crystal & space group & system & method & remark & ballistic conductance normalised by that of the bare film for the same transport direction \\
\hline
Al3Sc & Pm-3m, no. 221 & freestanding 0.71-nm-thick (111)-oriented thin film, 3-atomic-layer slab, ordered N adsorption on the top side at a coverage of 3.5 × 10¹⁴ atoms/cm², conduction along [10-1] at 300 K & RPBE on rescaled r²SCAN geometries & not checked against measurements; for the clean film: very sensitive to the Fermi level & 1.35 \\
Co & P63/mmc & free-standing 1.19 nm thick (0001) film, 6 atomic layers, with 9.6 O atoms/nm² adsorbed in an ordered layer on the top face, 300 K, current along [1-100] & PBEsol & not checked against measurements; for the clean film: a lower magnetic state may have been missed & 0.836 \\